First-principles data

1. NbIn2 in P4/mmm: r²SCAN plasma frequency 4.22 eV, rms Fermi velocity 6.81 ×10⁵ m/s, resistivity times mean free path 19.4 ×10⁻¹⁶ Ω m², lowest plasma frequency 1.92 eV, highest plasma frequency 4.98 eV, resistivity times mean free path along best axis 14.0 ×10⁻¹⁶ Ω m²
2. Y2Ag3In in Fmmm: r²SCAN plasma frequency 3.90 eV, rms Fermi velocity 4.55 ×10⁵ m/s, resistivity times mean free path 16.5 ×10⁻¹⁶ Ω m², lowest plasma frequency 3.55 eV, highest plasma frequency 4.45 eV, resistivity times mean free path along best axis 12.9 ×10⁻¹⁶ Ω m²
3. LaCo6As4 in P-6m2: r²SCAN plasma frequency 2.05 eV, rms Fermi velocity 2.04 ×10⁵ m/s, resistivity times mean free path 26.6 ×10⁻¹⁶ Ω m², lowest plasma frequency 1.23 eV, highest plasma frequency 3.09 eV, resistivity times mean free path along best axis 12.8 ×10⁻¹⁶ Ω m²
4. HfV4B2 in Cmmm: r²SCAN plasma frequency 4.39 eV, rms Fermi velocity 4.22 ×10⁵ m/s, resistivity times mean free path 11.4 ×10⁻¹⁶ Ω m², lowest plasma frequency 3.66 eV, highest plasma frequency 4.75 eV, resistivity times mean free path along best axis 10.1 ×10⁻¹⁶ Ω m²